Sn_W+V_Se defect complex in free-standing 2H-WSe2 single layer / dielectric-dependent range-separated hybrid r²SCAN / most positive stable charge state 1 e / minimum stable charge state -2 e